DFT results

HSE06 run on BaBi₂O₄ (space group C2/m), lead-on-bismuth substitution (Pb_{Bi}), 4i site at (0.1, 0, 0.81) finished: (+1/0) level relative to the valence band maximum = 0.74 eV, donor ionization energy (+1/0) = 2.98 eV, acceptor ionization energy (0/-1) = 0.95 eV, (0/-1) level's depth below the conduction band minimum = 2.77 eV
HSE06 run on zinc-blende gallium arsenide, pair made of an oxygen-on-arsenic substitution and an indium-on-gallium substitution (O_{As}–In_{Ga}) finished: (+1/-1) level relative to the valence band maximum = 0.86 eV, (+1/-1) level's depth below the conduction band minimum = 0.49 eV
DD-RSH-CAM run on strontium gallate (SrGa₂O₄) (space group P2₁/c), gallium-on-strontium antisite defect (Ga_{Sr}), Wyckoff position 4e at (0.22, 0.61, 0.23) finished: (+1/0) level relative to the valence band maximum = 3.90 eV, donor ionization energy (+1/0) = 2.72 eV, acceptor ionization energy (0/-1) = 4.58 eV, (0/-1) level's depth below the conduction band minimum = 2.03 eV
HSE06 run on ZnWO4 (space group P2/c), Nb on W's site (remark: further charges may be stable) finished: (+3/0) level relative to the valence band maximum = 0.74 eV, (+3/0) level's depth below the conduction band minimum = 3.65 eV, acceptor ionization energy (0/-1) = 0.77 eV, (0/-1) level's depth below the conduction band minimum = 3.62 eV
HSE06 run on molybdenite (molybdenum disulfide) (space group P6₃/mmc), neodymium-on-molybdenum substitution (Nd_{Mo}) (remark: further charges may be stable; The perfect crystal gains by a distortion that a defect or a carrier set off in another calculation, so it is probably unstable at 0 K, and these numbers are for the undistorted form; 4f levels left out) finished: acceptor ionization energy (0/-1) = 0.08 eV, (0/-1) level's depth below the conduction band minimum = 1.26 eV
r²SCAN with HSE06 band edges run on NbO(AsO₄) (space group P4/n), titanium-on-niobium substitution (Ti_{Nb}) (remark: further charges may be stable) finished: (+2/0) level relative to the valence band maximum = 1.24 eV, (+2/0) level's depth below the conduction band minimum = 3.60 eV
HSE06 run on LaZnPO (space group P4/nmm), F on O's site (remark: further charges may be stable) finished: (+1/0) level relative to the valence band maximum = 1.43 eV, donor ionization energy (+1/0) = 0.00 eV
PBE0 run on monoclinic zirconia, pair made of a vacant zirconium site and a niobium-on-zirconium substitution (Va_{Zr}–Nb_{Zr}) (remark: the host may rearrange around Nb_Zr–v_Zr(0)) finished: (0/-3) level relative to the valence band maximum = 2.20 eV